Simulation summary

According to DFT-HSE06, ZnPb4S4Se (space group #160) has a volume per atom of 25.3 Å^3/atom. According to SCAN, YCoIn5 (space group #123) (+1.6% uniaxial deformation along [001]) has an electronic density of states near the Fermi level (within about 0.2 eV) of 0.332 states/eV per atom. According to DFT-r2SCAN, Zr6NiBi2 (space group #189) has an E_f of -0.45 eV atom⁻¹. According to DFT-r2SCAN, Ni3Bi (space group #139) (remark: without LO-TO splitting) has a highest-frequency Γ mode without LO–TO splitting of 216 1/cm. According to PET-OMat-S (machine-learned potential), Rb2InBiI6 (space group #225) has an E_f of -0.98 eV atom⁻¹. At the DFT (LDA) level, Al5As4Sb (space group #44) (+3.6% biaxial strain in (001), no Poisson relaxation) shows a calculated smallest direct gap of 0.959 eV. At the DFT-HSE06 level, Ga3Al4P6As (space group #160) ((0001) biaxial strain, ε = +1.2%) shows a calculated Eg of 1.94 eV. According to PET-OMAD-S (machine-learned potential), BaZnIn (space group #194) has an E_f of -0.31 eV atom⁻¹.